Simulation summary

According to r²SCAN, a neutral vacancy on the germanium sublattice in ZrWGe (Pnma) (cell size N_atoms = 24) has an average outward displacement of the defect's nearest neighbors of -0.057 Å and a largest atomic shift in the host crystal of 0.098 Å.
According to r²SCAN, a neutral yttrium antisite on the aluminum site in YSc₂AlN₄ (C2/m) (cell size N_atoms = 32) has an average outward displacement of the defect's nearest neighbors of 0.135 Å and a largest atomic shift in the host crystal of 0.156 Å.
At the PBEsol level, a neutral vacancy on the europium sublattice in EuRu₂P₂ (I4/mmm) (cell size N_atoms = 25) shows an average outward displacement of the defect's nearest neighbors of 0.001 Å and a largest atomic shift in the host crystal of 0.032 Å.
According to r²SCAN, a neutral Ta-on-Cr antisite in Ta4MoCr (P4/mmm) (24-atom cell) has an average outward displacement of the defect's nearest neighbors of 0.059 Å and a largest atomic shift in the host crystal of 0.060 Å.
At the r²SCAN level, a neutral vacancy on the vanadium sublattice (next to 6 O) in MgV₃O₄F₄ (Pm) (cell size N_atoms = 24) shows an average outward displacement of the defect's nearest neighbors of 0.180 Å and a largest atomic shift in the host crystal of 0.248 Å.
According to r²SCAN, a neutral gallium antisite on the magnesium site (12-fold site) in Mg₄CuGa (C2/c) (cell size N_atoms = 24) has an average outward displacement of the defect's nearest neighbors of -0.043 Å and a largest atomic shift in the host crystal of 0.179 Å.
At the r²SCAN level, a neutral Ag vacancy (site 3 of 5) in Ag12Zn3Ga (P4/mmm) (32-atom cell) shows an average outward displacement of the defect's nearest neighbors of -0.057 Å and a largest atomic shift in the host crystal of 0.099 Å.
According to r²SCAN, a neutral magnesium antisite on the rhodium site in CaMg₈Rh₄ (C2/m) (cell size N_atoms = 26) has an average outward displacement of the defect's nearest neighbors of 0.097 Å and a largest atomic shift in the host crystal of 0.186 Å.
According to r²SCAN, a neutral vacancy on the oxygen sublattice (next to 2 Hf and 2 Zn) in Zn₂HfO₄ (Imma) (cell size N_atoms = 28) has an average outward displacement of the defect's nearest neighbors of -0.195 Å and a largest atomic shift in the host crystal of 1.073 Å.
According to r²SCAN, a neutral vacancy on the bromine sublattice (site 2 of 2) in cesium copper tribromide (I4/mmm) (cell size N_atoms = 30) has an average outward displacement of the defect's nearest neighbors of 0.185 Å and a largest atomic shift in the host crystal of 0.345 Å.
According to PBEsol, a neutral vacancy on the cobalt sublattice (site 1 of 3) in V₃Co₅ (Cmmm) (cell size N_atoms = 32) has an average outward displacement of the defect's nearest neighbors of -0.043 Å and a largest atomic shift in the host crystal of 0.193 Å.
According to r²SCAN, a neutral silicon antisite on the germanium site (next to 1 Ge, 1 Si and 2 Sn) in ordered Sn₀.₃₁₂₅Ge₀.₁₂₅Si₀.₅₆₂₅ (P1) (cell size N_atoms = 32) has an average outward displacement of the defect's nearest neighbors of -0.033 Å and a largest atomic shift in the host crystal of 0.039 Å.
According to r²SCAN, a neutral vacancy on the iridium sublattice (site 3 of 3) in MgMo₄Ir₅ (P4/mmm) (cell size N_atoms = 40) has an average outward displacement of the defect's nearest neighbors of -0.019 Å and a largest atomic shift in the host crystal of 0.101 Å.
According to r²SCAN, a neutral Nb vacancy (site 3 of 5) in Ta2Nb9 (C2/m) (33-atom cell) has an average outward displacement of the defect's nearest neighbors of -0.108 Å and a largest atomic shift in the host crystal of 0.156 Å.
At the r²SCAN level, a neutral Ge-on-Al antisite in V6AlGe (Pm-3) (32-atom cell) shows an average outward displacement of the defect's nearest neighbors of -0.010 Å and a largest atomic shift in the host crystal of 0.012 Å.
According to r²SCAN, a neutral vacancy on the gallium sublattice (site 2 of 2) in Ga₂Al₅Sb₇ (R3m) (cell size N_atoms = 42) has an average outward displacement of the defect's nearest neighbors of -0.266 Å and a largest atomic shift in the host crystal of 0.321 Å.